{"compound": "YPd5Ga", "space_group": "#123", "system": "Ga_i (q = 0) defect, relative to the pure elements, supercell of 28 atoms", "method": "PET-OMAD-S (machine-learned potential)", "formation enthalpy [eV]": -1.88}
{"compound": "LaCu2BiO2Te2", "space_group": "#99", "system": "Vac_O (q = 0) defect, relative to the pure elements, supercell of 32 atoms", "method": "MACE-MPA-0 (machine-learned potential)", "formation enthalpy [eV]": 3.97}
{"compound": "ordered Hf0.75Zr0.25Ru", "space_group": "#47", "system": "H_i (q = 0) defect, relative to the pure elements, supercell of 32 atoms", "method": "hybrid DFT (HSE06)", "remark": "doubtful: it includes the strain energy of another functional's geometry", "formation enthalpy [eV]": 0.38}
{"compound": "ordered CdS0.25Se0.625Te0.125", "space_group": "#8", "system": "Te_Se (q = 0) defect (site 5 of 5), relative to the pure elements, supercell of 32 atoms", "method": "DFT-PBEsol", "formation enthalpy [eV]": 0.51}
{"compound": "SrB2MnO6", "space_group": "#148", "system": "Mn_i (q = 0) defect, relative to the pure elements, supercell of 40 atoms", "method": "DFT (r2SCAN)", "formation enthalpy [eV]": 1.12}
{"compound": "La2SbTe3", "space_group": "#129", "system": "Sb_Te (q = 0) defect (site 2 of 3), relative to the pure elements, supercell of 24 atoms", "method": "hybrid DFT (HSE06)", "remark": "doubtful: it includes the strain energy of another functional's geometry", "formation enthalpy [eV]": 1.85}
{"compound": "Zr2MoRh", "space_group": "#225", "system": "Zr_Rh (q = 0) defect, relative to the pure elements, supercell of 32 atoms", "method": "DFT-PBEsol", "formation enthalpy [eV]": 1.87}
{"compound": "Sc4NiCu2Ga", "space_group": "#166", "system": "Ni_Ga (q = 0) defect, relative to the pure elements, supercell of 32 atoms", "method": "AM05", "remark": "doubtful: it includes the strain energy of another functional's geometry", "formation enthalpy [eV]": 0.48}
{"compound": "TaMnGa2", "space_group": "#123", "system": "He_i (q = 0) defect, relative to the pure elements, supercell of 32 atoms", "method": "r²SCAN+rVV10", "formation enthalpy [eV]": 3.08}
{"compound": "MgPt2Ga", "space_group": "#139", "system": "Vac_Mg (q = 0) defect, relative to the pure elements, supercell of 32 atoms", "method": "optB88-vdW", "remark": "doubtful: it includes the strain energy of another functional's geometry", "formation enthalpy [eV]": 1.47}
{"compound": "HgZn4S5", "space_group": "I-4", "system": "neutral Zn interstitial, 40-atom cell, from the pure elements", "method": "r²SCAN+D4", "formation enthalpy [eV]": 2.45}
{"compound": "ordered Ga0.8Al0.2As0.8Sb0.2", "space_group": "#160", "system": "Vac_As (q = 0) defect (site 2 of 4), relative to the pure elements, supercell of 30 atoms", "method": "hybrid DFT (HSE06)", "remark": "doubtful: it includes the strain energy of another functional's geometry", "formation enthalpy [eV]": 4.57}
{"compound": "strontium tellurate", "space_group": "#15", "system": "Sr_Te (q = 0) defect, relative to the pure elements, supercell of 24 atoms", "method": "DFT-PBEsol", "remark": "doubtful: two programs disagree under PBEsol", "formation enthalpy [eV]": 3.30}
{"compound": "Nb4Cr4CN3", "space_group": "Amm2", "system": "neutral O interstitial, 24-atom cell, from the pure elements", "method": "DFT (LDA)", "remark": "doubtful: it includes the strain energy of another functional's geometry", "formation enthalpy [eV]": 0.77}
{"compound": "Ba2Pt3AgSn4", "space_group": "#115", "system": "Sn_Pt (q = 0) defect (5-fold site), relative to the pure elements, supercell of 30 atoms", "method": "r²SCAN+SOC", "remark": "doubtful: it includes the strain energy of another functional's geometry", "formation enthalpy [eV]": 1.22}
{"compound": "ordered Mg0.5Hg0.5I", "space_group": "#194", "system": "Vac_I (q = 0) defect, relative to the pure elements, supercell of 32 atoms", "method": "DFT-PBEsol", "formation enthalpy [eV]": 3.19}
{"compound": "Pd6SnSb2", "space_group": "#189", "system": "Sb_Pd (q = 0) defect (12-fold site), relative to the pure elements, supercell of 27 atoms", "method": "r²SCAN+SOC", "remark": "doubtful: it includes the strain energy of another functional's geometry", "formation enthalpy [eV]": 2.89}
{"compound": "Hf2TaNbC4", "space_group": "R-3m", "system": "neutral Ta-on-Nb antisite, 32-atom cell, from the pure elements", "method": "PET-OMat-S (machine-learned potential)", "formation enthalpy [eV]": -0.32}
{"compound": "HfGe2SiO8", "space_group": "#6", "system": "Vac_Si (q = 0) defect, relative to the pure elements, supercell of 48 atoms", "method": "N12", "remark": "doubtful: it includes the strain energy of another functional's geometry", "formation enthalpy [eV]": 13.36}
{"compound": "Rb2LiCdF6", "space_group": "Fm-3m", "system": "neutral Li-on-Cd antisite, 40-atom cell, from the pure elements", "method": "mBEEF", "remark": "doubtful: it includes the strain energy of another functional's geometry", "formation enthalpy [eV]": 1.95}
{"compound": "Pd2NiZn", "space_group": "#123", "system": "Zn_Pd (q = 0) defect, relative to the pure elements, supercell of 32 atoms", "method": "DFT-PBEsol", "formation enthalpy [eV]": 0.17}
{"compound": "Ta2NbW3", "space_group": "#65", "system": "Nb_W (q = 0) defect (next to 2 Nb and 6 Ta), relative to the pure elements, supercell of 36 atoms", "method": "DFT (LDA)", "remark": "doubtful: it includes the strain energy of another functional's geometry", "formation enthalpy [eV]": 0.11}
{"compound": "Ag9ZnIn2", "space_group": "#123", "system": "In_Ag (q = 0) defect (site 3 of 4), relative to the pure elements, supercell of 24 atoms", "method": "DFT-PBEsol", "remark": "doubtful", "formation enthalpy [eV]": 0.32}
{"compound": "Nb3WAl2C2", "space_group": "#156", "system": "N_i (q = 0) defect, relative to the pure elements, supercell of 32 atoms", "method": "hybrid DFT (HSE06)", "remark": "doubtful: it includes the strain energy of another functional's geometry", "formation enthalpy [eV]": -1.09}